Crystal, Symmetry, Theory, Result
KAgH3, I4/mmm, HSE06, density 3.420 g/cm³; mean distance to the nearest neighbour 1.935 Å; lattice constant a 5.765 Å; lattice constant c 8.764 Å; mean distance from Ag to its 2 nearest neighbours 1.696 Å
Ga4As2BiP, I-4, r2SCAN, density 5.765 g/cm³; mean distance to the nearest neighbour 2.455 Å; lattice constant a 5.777 Å; lattice constant c 11.54 Å; mean distance from Bi to its 4 nearest neighbours 2.663 Å; mean distance from P to its 4 nearest neighbours 2.406 Å
MgScAlHfN4, P2/m, r2SCAN, density 6.582 g/cm³; mean distance to the nearest neighbour 2.143 Å; lattice constant a 5.253 Å; lattice constant b 3.133 Å; lattice constant c 5.355 Å; β of the conventional cell 108.8 °
IrSi2, I4/mcm, r2SCAN, density 9.619 g/cm³; mean distance to the nearest neighbour 2.419 Å; lattice constant a 5.635 Å; lattice constant c 5.401 Å; mean distance from the Ir site to its 10 nearest neighbours 2.572 Å